DFT results

According to rMS-RPBEl, hexagonal Hf$_4$CrC$_2$Te in P-6m2, hexagonal (remark: doubtful) has an enthalpy of formation of -0.53 eV atom⁻¹.